{"compound": "Fe3Ir", "space_group": "R-3m", "method": "r2SCAN+rVV10", "density of states within about 0.4 eV of the Fermi level [states/eV per atom]": 0.471, "spin polarisation near the Fermi level [%]": -23.36, "largest spin moment on one atom [μB]": 2.993}
{"compound": "Sc5TeSe5", "space_group": "P-1", "method": "optB88-vdW", "density of states within about 0.4 eV of the Fermi level [states/eV per atom]": 0.509}
{"compound": "Hf5Al11", "space_group": "P4mm", "system": "substitutional tin on the aluminum site (site 2 of 7), substituted fraction x = 1/22", "method": "HSE12", "density of states within about 0.4 eV of the Fermi level [states/eV per atom]": 0.268}
{"compound": "Pd3Ge4", "space_group": "R-3m", "method": "r²SCAN", "density of states within about 0.4 eV of the Fermi level [states/eV per atom]": 0.365}